Simulation summary

We ran r2SCAN on the W-S complex formed by replacing two Cu atoms with one W and one S in Cu (Fm-3m) (separated by 2.38 Å, their lattice sites by 2.53 Å, 4 host atoms adjacent to both, 108-site supercell) and found that its change in the relaxation volume on pairing is -0.2 Å³, its largest displacement of a host atom is 0.14 Å, its Bader charge of W is 0.66 e, its shortest W-Cu distance is 2.57 Å, its displacement of W off the lattice site is 0.08 Å and its Bader charge of S is -0.77 e.
We ran r2SCAN on the Mo-N pair (Mo on Al's site and interstitial N) in Al (Fm-3m) (108-site supercell, 3.50 Å apart, sharing 2 host neighbours, N beside 4 Al) and found that its change in the relaxation volume on pairing is 1.0 Å³, its largest displacement of a host atom is 0.19 Å, its Bader charge of Mo is -2.19 e, its shortest Mo-Al distance is 2.72 Å, its displacement of Mo off the lattice site is 0.09 Å and its Bader charge of N is -2.46 e.